DFT-r2SCAN predicts that Ti_V (15-fold site) in hexagonal pentavanadium trisilicide (1 in 20) (remark: doubtful: the cells may be in different spin or electronic states, so their differences needn't come from the stated change) has a substitution energy of -0.55 eV.

PET-OMAD-S (machine-learned potential) predicts that Ga substituting for Al in Ta4NiAl [P4/mcc] (1 in 4) has a substitution energy of -0.39 eV.

DFT-PBEsol gives Si substituting for B in Li2AlBS4 [I-4] (1 in 8) a substitution energy of 1.27 eV.

r²SCAN+rVV10 gives Mn_Zr in Ta2Zr3Ge3 [P63/mcm] (1 in 12) (remark: doubtful: it includes the strain energy of another functional's geometry) a substitution energy of 1.50 eV.

DFT-PBEsol gives Ca_Cu in wurtz-stannite CdCu2SiS4 (1 in 8) a substitution energy of -1.08 eV.

DFT-HSE06 predicts that Ag_Cu in chalcopyrite copper indium diselenide (1 in 10) (remark: doubtful: it includes the strain energy of another functional's geometry) has a substitution energy of 0.25 eV.

DFT-r2SCAN predicts that Si_As in Ir4La2AsP3 [P-4m2] (1 in 4) has a substitution energy of -0.65 eV.

SevenNet-0 (machine-learned potential) gives Co_Ni in NiY2N2 [I4/mmm] (1 in 5) a substitution energy of 0.25 eV.

BEEF-vdW predicts that Hf_Ti (14-fold site) in Ti5Si4 [P41212] (1 in 20) (remark: doubtful: it includes the strain energy of another functional's geometry) has a substitution energy of 0.47 eV.

DFT-PBEsol predicts that I_Te in AgLuTe2 [P-3m1] (1 in 18) has a substitution energy of 0.11 eV.

DFT-HSE06 predicts that Bi_Si in zinc silicate-V [Imma] (1 in 4) has a substitution energy of 7.26 eV.

r²SCAN+rVV10 gives Fe substituting for Pd (site 3 of 4) in HfPd9Zn2 [P4/mmm] (1 in 18) a substitution energy of -0.11 eV.

mBEEF gives Se_Te (next to 4 Zn) in Zn2HgS2Te [P3m1] (1 in 8) (remark: doubtful: it includes the strain energy of another functional's geometry) a substitution energy of -0.60 eV.

DFT-PBEsol gives Fe_Ag in B11 AgTi [P4/nmm] (1 in 16) a substitution energy of 1.05 eV.

DFT-HSE06 gives Al_As in Sc4GeAsTe2 [P2/m] (1 in 4) a substitution energy of 3.37 eV.

DFT-r2SCAN predicts that Pb_In (site 2 of 2) in In2ScKBr6 [R3] (1 in 6) has a substitution energy of 1.20 eV.